Computed values

crystal	space group	case	method	remark	result
amorphous InGaZnO4 of low density (5.53 g/cm³)	-	Ga atom (bonded to 4 O; 3.76 Å from the defect) at an O vacancy (charge 0; the missing O was bonded to 1 Ga and 2 Zn; nearest metals Ga at 1.4 Å, Zn at 1.8 Å, Ga at 2.9 Å, Zn at 3.1 Å and Ga at 3.8 Å)	LAK on r2SCAN geometries	such values missed their lab check; a learned potential made the glass	⁷¹Ga NMR quadrupolar coupling parameter C_Q -14.0 MHz
rhombohedral Sb₂Te₃	R-3m	Cr-on-Sb substitution, with the pure elements as reservoirs	HSE06	an unsure finite-size correction; a hybrid suits this metal reservoir poorly; not checked against measurements	defect formation enthalpy with the Fermi energy at midgap -0.91 eV; defect charge state q (EF at midgap) -1 e; E_f(q = 0, EF = E_VBM) -0.82 eV; E_f(q = -1, EF = E_VBM) -0.69 eV
clean W(110)	-	reaction HfCp2Me2 → Hf(C5H5)2Me* + Me* (HfCp2Me2 = bis(cyclopentadienyl)dimethylhafnium) at a full inhibitor layer of 3-hexyne (bound by hexyne → C6H9* + ½ H2; 3.4 per nm²), less one molecule per cell,, 1.48 nm² cell, gas at 10 Pa	transition-state theory on optB88-vdW//r2SCAN+rVV10	not checked against measurements; from a constrained structure, not a true saddle; with estimated vibrations	Arrhenius activation energy for reaction from the adsorbed state (250 °C) 2.99 eV; lg(k/s⁻¹) for the reaction starting from the adsorbed state, 250 °C -18.8; log10 of the forward turnover frequency in s⁻¹ at 250 °C, neglecting the reverse reaction -24.5
a-Ga-Zn-O (cation ratio Ga:Zn = 5:1)	-	O atom (neighbours Ga at 1.86 Å (which has 4 O), Ga at 1.90 Å (5 O), Ga at 1.90 Å (5 O); 2.41 Å from the defect) at interstitial H (charge -1; as H on metal; nearest metals Ga at 1.5 Å, Ga at 1.8 Å, Ga at 3.0 Å, Ga at 3.1 Å and Ga at 3.2 Å)	HSE06 on r2SCAN geometries	such values missed their lab check; a learned potential made the glass; usually not the lowest form at this charge	¹⁷O C_Q 4.93 MHz; quadrupolar asymmetry 0.14
isolated neutral Cr–Hf diatomic system	-	lowest electronic state found, head-on collision, by centre-of-mass energy	scalar-relativistic PBE0	not checked against measurements	r_min(E = 300 eV) 0.831 Å; r_min(E = 1000 eV) 0.623 Å; r_min(E = 3000 eV) 0.4496 Å
InGaZnO4 (R3m) with Sb on 25% of the Zn sites (3.1×10²¹ cm⁻³)	-	crystal with Ga and Zn in separate layers, periodic array of neutral dopants, at the undoped r2SCAN lattice, site symmetry m, no spin-orbit coupling	HSE06 on r2SCAN geometries	not checked against measurements	calculated undoped host band gap 2.996 eV
antipolar o-Hf₀.₅Zr₀.₅O₂ (Pbca) with Ge substituted at 6.25% of the cation sites	-	clamped to the polar phase's (111) plane at 0% biaxial strain, in its own lowest orientation, one quasi-random Hf15Zr15Ge2O64 cell	LDA	not checked against measurements	total energy relative to the ferroelectric orthorhombic (Pca2_1) film 5.7 meV per formula unit
defect-free O site near the all-amorphous interface of HfO₂ on InGaZn₄O₇	-	0.9 Å into the amorphous InGaZn4O7 from interface 2, total charge +1, reaction: O-H → H on another O, sought towards the channel's middle	r2SCAN + transition-state theory with a kT/h prefactor	one path at one site in one model; not checked against measurements	base-10 logarithm of the reverse rate constant (s⁻¹) including zero-point energy at 125 °C 8.5; base-10 logarithm of the reverse rate constant (s⁻¹) including zero-point energy at 400 °C 10.5
gaseous AlH2(OH2)⁻	-	singlet, in loosely held pieces, anion of: aquadihydridoaluminium	ωB97X-D3(BJ)	-	shortest Al–H interatomic distance 1.706 Å; Al–O separation 3.679 Å
4H-SiC	P63mc	B on C's site next to B on Si's site, 4H polytype, charge -1, spin 1/2, on the hexagonal site of Si and the quasi-cubic site of C, about Cs symmetry, nucleus: C with 4 Si at 1.88 to 1.91 Å, 3.14 Å from the atom with the most spin, mean of 2 alike	DD-PBE0 on HSE06 geometries	-	A_iso(¹³C) 8.88 MHz; axial component b of the carbon-13 hyperfine tensor (A∥ = a + 2b) 3.80 MHz; local spin population from Voronoi analysis 0.034 electrons
surface reaction Al(C₂H₅)(acac)(ads) → Al(C₂H₅)(ads) + acac(ads) on Al/Sc-terminated Al₃Sc(111)	-	acac: acetylacetonate	harmonic transition-state theory on rev-vdW-DF2	this method missed its lab check on barriers; the saddle has no imaginary mode on a rigid slab	base-10 logarithm of the forward reaction rate constant in s⁻¹ at 200 °C 7.7; base-10 logarithm of the forward reaction rate constant in s⁻¹ at 300 °C 8.7; base-10 logarithm of the forward reaction rate constant in s⁻¹ at 400 °C 9.4; log10 of the reverse rate constant in s⁻¹ at 300 °C, per site at unit coverages 8.3
LaF₃(0001)	-	reaction LaH* + 2 F* → La vacancy + LaHF2(g) at a top La atom (originally bonded to 9 F), 1.33 nm² cell	rev-vdW-DF2//r2SCAN+rVV10	not checked against measurements	etch product desorption energy 5.65 eV
scission of SiH₄* into SiH₃* and H* on the (011) face of PtSi terminated by Si (axes b < a < c)	-	-	rev-vdW-DF2	this method missed its lab check	intrinsic activation energy of the surface step, from the adsorbed reactant 0.40 eV; transition-state energy referenced to the vapor-phase reactant 0.18 eV
wurtzite GaN	P63mc	interstitial F, charge +1, atom: Ga with 4 N at 1.88 to 2.44 Å and 1 F at 1.92 Å, 1.9 Å from the defect	r2SCAN ΔSCF	such values missed their lab check, which had only other elements	Ga 2p core-electron binding energy shift (ΔCEBE) relative to the pristine lattice 0.92 eV; initial-state Ga 2p binding-energy shift with respect to the pristine crystal 0.89 eV; final-state term of the Ga 2p CLS (referenced to the defect-free bulk) 0.03 eV
perovskite polymorph of SrTiO₃	-	(110) film at -3% biaxial strain, space group Imm2	HSE06 on r2SCAN+rVV10 geometries	not checked against measurements	calculated bandgap energy 3.52 eV
monoclinic ZrO2	P21/c	Cu on Zr's site, charge 0, spin 1/2, about C1 symmetry, nucleus: Zr with 7 O at 2.04 to 2.27 Å, 4.74 Å from the atom with the most spin	PBEsol on HSE06 geometries	hardly checked against measurements for such a metal; the isotropic part is numerically unsure by about 3 MHz; the isotropic part lacks core polarization	⁹¹Zr isotropic hyperfine coupling constant -3.74 MHz